1T-niobium disulphide (P-3m1, #164), +1.2% uniaxial strain along [1-100] by rev-vdW-DF2 → density of states within about 0.2 eV of the Fermi level 0.593 states/eV per atom, mean Fermi velocity 4.497 10⁵ m/s, energy relative to the unstrained cell 1.158 meV/atom, uniaxial stress, positive in tension 1.712 GPa
orthorhombic ordered In0.5Ga0.5Bi (Pmm2, #25), on the lattice of InGaSb2 by PBEsol+D3 → density of states within about 0.2 eV of the Fermi level 0.374 states/eV per atom, mean Fermi velocity 10.46 10⁵ m/s
monoclinic Sr2WTiO6 (C2/m, #12), -1.6% uniaxial strain along [100] by DFT (PBEsol) → density of states within about 0.2 eV of the Fermi level 0.274 states/eV per atom, energy relative to the unstrained cell 2.317 meV/atom, uniaxial stress, positive in tension -3.840 GPa
inverse Heusler Fe2CoSi (F-43m, #216), +2% biaxial strain in the (001) plane by DFT-LDA → density of states within about 0.2 eV of the Fermi level 0.504 states/eV per atom, mean Fermi velocity 3.461 10⁵ m/s, spin polarisation near the Fermi level 6.58 %, largest spin moment on one atom 2.492 μB, magnetocrystalline anisotropy (positive for an easy axis) -0.011 meV/atom, magnetocrystalline anisotropy per volume (positive for an easy axis) -0.177 MJ/m³
orthorhombic RhCuAl (Fmmm, #69) by DFT (r2SCAN) → density of states within about 0.2 eV of the Fermi level 0.355 states/eV per atom
Co2NiAl (P4/mmm) by DFT-LDA → density of states within about 0.2 eV of the Fermi level 1.331 states/eV per atom, mean Fermi velocity 1.892 10⁵ m/s, spin polarisation near the Fermi level -52.14 %, largest spin moment on one atom 1.107 μB
6R-tantalum diselenide, +1% biaxial strain in the (0001) plane by HSEsol → density of states within about 0.2 eV of the Fermi level 0.493 states/eV per atom
tetragonal Ti6CoAg (I4/mmm, #139) by HSE03 → density of states within about 0.2 eV of the Fermi level 0.852 states/eV per atom
beta-TiPt by DFT-LDA → density of states within about 0.2 eV of the Fermi level 1.415 states/eV per atom, mean Fermi velocity 3.949 10⁵ m/s
Fe4Ni3 (I4/mmm) by DFT (r2SCAN) → density of states within about 0.2 eV of the Fermi level 1.143 states/eV per atom, spin polarisation near the Fermi level -77.57 %, largest spin moment on one atom 2.992 μB
tetragonal Lu4ZrAg5 (P4/mmm, #123), +1.8% shear strain between [001] and [110] by hybrid DFT (HSE06) → density of states within about 0.2 eV of the Fermi level 0.608 states/eV per atom, energy relative to the unstrained cell 1.003 meV/atom, shear stress 0.774 GPa
tetragonal ordered Ta0.5Nb0.5Au4 (P4/m, #83) by HSEsol → density of states within about 0.2 eV of the Fermi level 0.574 states/eV per atom
URhIn (P-62m) by LDA+SOC → density of states within about 0.2 eV of the Fermi level 2.012 states/eV per atom, largest spin moment on one atom 1.260 μB, largest orbital moment on one atom, in size 1.943 μB
tetragonal Mo3Pt5 (P4/mmm, #123) by vdW-DF-cx → density of states within about 0.2 eV of the Fermi level 0.740 states/eV per atom
tetragonal Ta2MoSi2 (P4/mbm, #127) by DFT (r2SCAN) → density of states within about 0.2 eV of the Fermi level 0.524 states/eV per atom, shear modulus (Hill average) 133.3 GPa, Young's modulus (Hill average) 335.6 GPa, elastic constant C11 413.9 GPa, elastic constant C12 147.3 GPa, elastic constant C13 163.7 GPa
Ti3Ru (P4/mmm) by WC → density of states within about 0.2 eV of the Fermi level 1.283 states/eV per atom, mean Fermi velocity 2.721 10⁵ m/s